TPSS predicts that a 2D form of As4Se4BrClI2 has a computed minimum vertical band gap of 1.508 eV. DFT-r2SCAN predicts that NiAg2Cu4 [I4mm] (under 16 GPa) has a computed E_gap of 0.00 eV. DFT-PBEsol predicts that CrGaO3 [R32] has a cell parameter a of 4.997 Å, a cell length c of 13.34 Å, a volumetric mass density of 5.864 g/cm³, an average nearest-neighbor distance ⟨dNN⟩ of 1.946 Å, a d_min(O–first shell) of 1.936 Å and a first-shell O bond distance (max.) of 2.062 Å. DFT-r2SCAN predicts that ordered Mo0.5W0.5O3 [P4/mmm] (remark: without LO-TO splitting) has a maximum zone-center phonon frequency (no LO-TO splitting) of 1011 cm^-1.